First-principles data

boron phosphide (110)/ruthenium monosilicide (110) was studied in r2SCAN+rVV10 with HSE06 band edges, where its band offset VBM(film) − VBM(substrate) equals -0.995 eV and its band offset CBM(film) − CBM(substrate) equals 0.259 eV.

a film of nickel ditelluride (0001) on lutetium pyrosilicate (110) was studied in r2SCAN+rVV10 with HSE06 band edges (remark: this method failed a lab check: a barrier's change between two metals on one substrate), where its Schottky barrier height for electrons equals 3.33 eV and its Schottky barrier height for holes equals 3.39 eV.

the aluminum phosphide/zinc sulfide heterojunction, strained to AlP (110) was studied in HSE06 + SOC (remark: this method failed a lab check: barrier for electrons), where its band offset CBM(second layer) − CBM(first layer) equals 0.320 eV.

a film of tin monoxide (001) on lithium cyanamide (101) was studied in r2SCAN+rVV10, where its work of separation equals 0.219 J/m^2, its shortest distance across the interface equals 3.12 Å and its interfacial dipole shift equals 0.141 eV.

a film of sodium(110) on zirconium monogermanide (001) was studied in r2SCAN+rVV10, where its work of separation equals 1.02 J/m^2, its shortest distance across the interface equals 2.92 Å and its work function difference (film minus the substrate) equals -0.935 eV.

a film of platinum(100) on LaPt₂(111), lattice match 4 was studied in r2SCAN+rVV10, where its work of separation equals 4.41 J/m^2, its shortest distance across the interface equals 2.67 Å and its work function difference (film minus the substrate) equals 2.38 eV.

Zn0.6875Cd0.3125Se/Zn0.5625Cd0.1875Mg0.25Se on Zn0.75Cd0.25Se(001) was studied in HSE06 + SOC, where its band offset CBM(second layer) − CBM(first layer) equals 0.207 eV, its band offset VBM(first layer) − VBM(second layer) equals 0.209 eV, its calculated band gap Eg of the first layer equals 1.91 eV and its calculated band gap Eg of the second layer equals 2.32 eV.

a film of iron palladium (001) on InGaAs₂(001) [zincblende (100)] was studied in r2SCAN+rVV10 with HSE06 band edges (remark: this method failed a lab check: a barrier's change between two metals on one substrate), where its Schottky barrier height for electrons equals -0.285 eV and its Schottky barrier height for holes equals 0.844 eV.

a film of cuprous oxide (111) on 4H silicon carbide (0001)A was studied in r2SCAN+rVV10, where its work of separation equals 3.51 J/m^2, its shortest distance across the interface equals 1.66 Å and its interfacial dipole shift equals -1.47 eV.

Within r2SCAN, ThSi₂ (thorium disilicide) (P6/mmm) is found to have a r2SCAN work of adhesion to Al(111) of 1.18 J/m^2, an interfacial energy with Al(111) (r2SCAN) of 0.71 J/m^2 and a r2SCAN wetting ratio with Al(111) of 0.63.

Within r2SCAN+rVV10 with HSE06 band edges, a film of platinum silicide (100) on YCuO₂(112̄0), lattice match 3 (remark: this method failed a lab check: a barrier's change between two metals on one substrate) is found to have a Schottky barrier height for electrons of 1.35 eV and a Schottky barrier height for holes of 2.58 eV.

4H-SiC covered by a-Nb₀.₇Ti₀.₃O₂.₃₅ was studied in r2SCAN with hybrid band edges (remark: a learned potential made the glass), where its band offset VBM(semiconductor) − VBM(insulator) equals 2.38 eV.

Within r2SCAN+rVV10, a film of δ-NbN(100) on rhombohedral germanium telluride (112̄0) (remark: this method failed a lab check: work of separation) is found to have a work of separation of 1.02 J/m^2.

Within r2SCAN+rVV10, a film of Rb₂PtS₂(011) on AlGaAs₂(100) [zincblende (110)] is found to have a work of separation of 0.262 J/m^2, a shortest distance across the interface of 3.36 Å and an interfacial dipole shift of -1.18 eV.

Within r2SCAN+rVV10 with HSE06 band edges, a copper(001)/yttrium fluoride (111) (β-YF3 structure) stack is found to have a Schottky barrier height for electrons of 3.95 eV.

R-3m RbLaS2(10-14) on I-42d CuInSe2(110) was studied in r2SCAN+rVV10, where its work of separation equals 0.574 J/m^2, its shortest distance across the interface equals 2.21 Å and its interfacial dipole shift equals -1.34 eV.

the InₓGa₁₋ₓAs (x = 0.6875)/In₀.₃₇₅Al₀.₆₂₅As₀.₅Sb₀.₅ heterojunction, strained to In₀.₉₃₇₅Al₀.₀₆₂₅As (001) was studied in HSE06 + SOC, where its band offset CBM(second layer) − CBM(first layer) equals 1.04 eV, its band offset VBM(first layer) − VBM(second layer) equals -0.0388 eV, its calculated band gap Eg of the first layer equals 0.258 eV and its calculated band gap Eg of the second layer equals 1.26 eV.

Within r2SCAN+rVV10, a film of nickel arsenide (101̄1) on barium tungstate (001) (remark: this method failed a lab check: work of separation) is found to have a work of separation of 0.846 J/m^2.

Within r2SCAN+rVV10, a film of tetragonal hafnium oxide (100) on RbO(001) is found to have a work of separation of 0.236 J/m^2, a shortest distance across the interface of 2.92 Å and an interfacial dipole shift of 0.450 eV.

Within r2SCAN+rVV10, a film of Ba₃P₂O₈(0001) on cubic zirconia(111) is found to have a work of separation of 0.325 J/m^2, a shortest distance across the interface of 2.83 Å and an interfacial dipole shift of -0.317 eV.

Within r2SCAN+rVV10 with HSE06 band edges, the 1L bismuth oxybromide/nickel monoaluminide (110) interface (remark: this method failed a lab check: a barrier's change between two contacts, against spectra) is found to have a Schottky barrier height for electrons of -0.126 eV and a Schottky barrier height for holes of 3.24 eV.

a film of tantalum nitride (101̄0) (P6̄2m) on hexagonal lanthanum(0001) was studied in r2SCAN+rVV10, where its work of separation equals 3.62 J/m^2, its shortest distance across the interface equals 2.25 Å and its work function difference (film minus the substrate) equals 1.39 eV.

Within r2SCAN, Y₈CN₃ (R3̄m) is found to have a first-step mass gain due to Cu uptake of 24.9 %.

Within HSE06 + SOC, the gallium antimonide/In₀.₈₁₂₅Ga₀.₁₈₇₅As₀.₈₇₅Sb₀.₁₂₅ heterojunction, strained to GaSb (001) is found to have a band offset CBM(second layer) − CBM(first layer) of -0.875 eV, a band offset VBM(first layer) − VBM(second layer) of 0.427 eV, a calculated band gap Eg of the first layer of 0.589 eV and a calculated band gap Eg of the second layer of 0.141 eV.

trigonal silicon nitride (101̄0)/InGaSb₂(100) [zincblende (110)] was studied in r2SCAN+rVV10 with HSE06 band edges, where its band offset VBM(film) − VBM(substrate) equals -1.97 eV and its band offset CBM(film) − CBM(substrate) equals 4.06 eV.

monolayer PdS2 on NbS2 was studied in r2SCAN+rVV10 with HSE06 band edges (remark: this method failed a lab check: a barrier's change between two contacts, against spectra), where its Schottky barrier height for electrons equals 1.60 eV and its Schottky barrier height for holes equals 0.640 eV.

Within r2SCAN+rVV10, Fm-3m Th(110) on Pm-3m FeRh(110) is found to have a work of separation of 3.11 J/m^2, a shortest distance across the interface of 2.52 Å and a work function difference (film minus the substrate) of -1.71 eV.

Within r2SCAN+rVV10, a film of rhenium(101̄1) on LSO(201̄) is found to have a shortest distance across the interface of 1.99 Å and an interfacial dipole shift of 1.58 eV.

Within HSE06 with r2SCAN's spin-orbit shift, a vertical Bi₂Te₂Se/In2Se3-oct heterostructure of monolayers is found to have a calculated band gap Eg of the bottom layer of 1.50 eV.

a film of gold(111) on GST(0001) was studied in r2SCAN+rVV10 (remark: this method failed a lab check: work of separation), where its work of separation equals 0.759 J/m^2.

Within r2SCAN+rVV10 with HSE06 band edges, germanium selenide (100)/phosphorus(010) is found to have a band offset VBM(film) − VBM(substrate) of -0.363 eV and a band offset CBM(film) − CBM(substrate) of 0.576 eV.

Within r2SCAN+rVV10 with HSE06 band edges, a film of aluminum(111) on tellurium trioxide (0001) (remark: this method failed a lab check: a barrier's change between two metals on one substrate) is found to have a Schottky barrier height for electrons of -0.307 eV and a Schottky barrier height for holes of 3.45 eV.